Formula & Space group & Case & Functional & Result \\
\hline
Ru2VO6 & P-421m & - & LDA & mean density of states in a window of roughly ±0.4 eV centred on EF 0.515 states/eV per atom \\
PtNiSi2 & Pm, No. 6 & +1.6% biaxial strain in the (001) plane & WC & mean density of states in a window of roughly ±0.4 eV centred on EF 0.280 states/eV per atom \\
Pd4CuAgSn2 & P4/nmm, No. 129 & at 16 GPa & r2SCAN & mean density of states in a window of roughly ±0.4 eV centred on EF 0.350 states/eV per atom \\
WAs & Cmcm & +1.5% biaxial strain in the (001) plane & r2SCAN & mean density of states in a window of roughly ±0.4 eV centred on EF 0.510 states/eV per atom; strain energy 6.399 meV atom⁻¹; average in-plane stress (tensile positive) 4.232 GPa \\
Hf2ZrSn2Te10 & P-3m1 & - & r2SCAN+D3(BJ) & mean density of states in a window of roughly ±0.4 eV centred on EF 0.265 states/eV per atom \\
CoPt4Ni3Si4 & Pm & - & TASK & mean density of states in a window of roughly ±0.4 eV centred on EF 0.263 states/eV per atom \\
Ba3La6CoCu2 & P-31m & P-31m order with 67% unlike pairs & vdW-DF3-opt1 & mean density of states in a window of roughly ±0.4 eV centred on EF 1.583 states/eV per atom \\
TiMo2 & P6_3/mmc, No. 194 & on the lattice of TiCr2 & PBEsol & mean density of states in a window of roughly ±0.4 eV centred on EF 0.740 states/eV per atom \\
ordered LaZnSi0.25Ge0.75 & C2, No. 5 & - & r2SCAN & mean density of states in a window of roughly ±0.4 eV centred on EF 0.484 states/eV per atom; Hill shear modulus 55.67 GPa; Young's modulus (Voigt–Reuss–Hill average) 134.0 GPa; Poisson's ratio from the Hill-averaged bulk and shear moduli 0.203; polycrystalline P-wave velocity 4.827 km/s; transverse sound velocity vt of the polycrystalline aggregate 2.945 km/s \\
Ru7Si2O12 & C2/c & - & rMS-RPBEl & mean density of states in a window of roughly ±0.4 eV centred on EF 0.438 states/eV per atom \\
Pd3NiSn2Sb6 & R-3 & on the lattice of Pd3AuSn2Sb6 & r2SCAN & mean density of states in a window of roughly ±0.4 eV centred on EF 0.423 states/eV per atom \\
μ-Nb6Co7 & - & at 5 GPa & PBEsol & mean density of states in a window of roughly ±0.4 eV centred on EF 1.242 states/eV per atom; degree of spin polarisation around EF -1.62 %; maximum spin magnetic moment on a single atom 0.473 Bohr magnetons \\
ordered Hf0.75Zr0.25Ru & Pmmm, No. 47 & - & r2SCAN & mean density of states in a window of roughly ±0.4 eV centred on EF 0.253 states/eV per atom \\
CoPtPdCu & P4mm, No. 99 & spins parallel & rev-vdW-DF2 & mean density of states in a window of roughly ±0.4 eV centred on EF 0.917 states/eV per atom; degree of spin polarisation around EF -48.97 %; maximum spin magnetic moment on a single atom 1.930 Bohr magnetons \\
Mn2FePtNi8 & Cm, No. 8 & -0.8% biaxial strain in the (100) plane & HSE06 & mean density of states in a window of roughly ±0.4 eV centred on EF 0.192 states/eV per atom; degree of spin polarisation around EF 11.60 %; maximum spin magnetic moment on a single atom 3.897 Bohr magnetons \\
Ga2Al6N4Sb3As & Cm, No. 8 & - & PBEsol & mean density of states in a window of roughly ±0.4 eV centred on EF 0.251 states/eV per atom \\
PdGe2 & Cmce, No. 64 & +4.5% uniaxial strain along [001], other dimensions held & PBEsol & mean density of states in a window of roughly ±0.4 eV centred on EF 0.374 states/eV per atom; strain energy 18.69 meV atom⁻¹; uniaxial stress σ (positive in tension) 7.271 GPa \\
BaPtGe & P213 & -3% biaxial strain in the (001) plane & PBEsol & mean density of states in a window of roughly ±0.4 eV centred on EF 0.292 states/eV per atom; strain energy 12.04 meV atom⁻¹; average in-plane stress (tensile positive) -2.450 GPa \\
Ta3ReS6Se2 & Imm2, No. 44 & +3% biaxial strain in the (010) plane & r2SCAN & mean density of states in a window of roughly ±0.4 eV centred on EF 0.384 states/eV per atom \\
Ti4SeS3Te4 & Cm & - & r2SCAN+D3(BJ) & mean density of states in a window of roughly ±0.4 eV centred on EF 0.361 states/eV per atom \\
Ta4MoSSe9 & R3m, No. 160 & +1.2% biaxial strain in the (0001) plane & BEEF-vdW & mean density of states in a window of roughly ±0.4 eV centred on EF 0.547 states/eV per atom \\
Ru2Cu3PtAl6 & P4/mmm & - & HISS & mean density of states in a window of roughly ±0.4 eV centred on EF 0.205 states/eV per atom \\
Ru2CuAl6 & C2/c, No. 15 & -1% uniaxial strain along [010] & PBEsol & mean density of states in a window of roughly ±0.4 eV centred on EF 0.471 states/eV per atom; strain energy 0.456 meV atom⁻¹; uniaxial stress σ (positive in tension) -0.837 GPa \\
Hf4NbS8Te2 & P3m1, No. 156 & +2% uniaxial strain along [11-20], other dimensions held & rVV10 & mean density of states in a window of roughly ±0.4 eV centred on EF 0.327 states/eV per atom; strain energy 3.367 meV atom⁻¹; uniaxial stress σ (positive in tension) 2.214 GPa \\
Y2Co6Al3B & P-6m2, No. 187 & -3% uniaxial strain along [0001] & MVS & mean density of states in a window of roughly ±0.4 eV centred on EF 0.864 states/eV per atom; maximum spin magnetic moment on a single atom 0.773 Bohr magnetons \\
SrFeAl2 & P2_1/m, No. 11 & - & PBEsol & mean density of states in a window of roughly ±0.4 eV centred on EF 1.015 states/eV per atom; Hill shear modulus 29.62 GPa; Young's modulus (Voigt–Reuss–Hill average) 74.14 GPa; maximum spin magnetic moment on a single atom 1.430 Bohr magnetons; Poisson's ratio from the Hill-averaged bulk and shear moduli 0.252; polycrystalline P-wave velocity 4.739 km/s \\
TiWNi2Si2 & P2_1/m, No. 11 & at 2.5 GPa & PBEsol & mean density of states in a window of roughly ±0.4 eV centred on EF 0.615 states/eV per atom \\
Nb4Mn4Ni4Zn3Ga & P-43m, No. 215 & - & HISS & mean density of states in a window of roughly ±0.4 eV centred on EF 0.255 states/eV per atom \\
Ag2ZnAlTe4 & Aem2, No. 39 & - & PBEsol & mean density of states in a window of roughly ±0.4 eV centred on EF 0.404 states/eV per atom; E − E(I-4 ordering) 9.353 meV atom⁻¹ \\
CoNiAgAl3 & I4/mmm, No. 139 & - & LDA & mean density of states in a window of roughly ±0.4 eV centred on EF 0.487 states/eV per atom \\
Ti2CoRuGe2 & Pmc2_1, No. 26 & - & PBEsol & mean density of states in a window of roughly ±0.4 eV centred on EF 0.737 states/eV per atom; Hill shear modulus 64.55 GPa; Young's modulus (Voigt–Reuss–Hill average) 172.8 GPa; Poisson's ratio from the Hill-averaged bulk and shear moduli 0.338; polycrystalline P-wave velocity 5.795 km/s; transverse sound velocity vt of the polycrystalline aggregate 2.866 km/s \\
LaRu12B6 & R-3m, No. 166 & - & LDA+SOC & mean density of states in a window of roughly ±0.4 eV centred on EF 0.716 states/eV per atom \\